Compound, Space group, Functional, Remark, Result
BaBi2O6, P-31m, SCAN, doubtful: it includes the strain energy of another functional's geometry, E_f -1.45 eV per atom
Fe5Si, P4/mmm, DFT-r2SCAN, -, bulk elastic modulus 174 GPa